First-principles data

- Al3PAs2 (space group I-4m2): LDA formation energy from the elements -0.51 eV/atom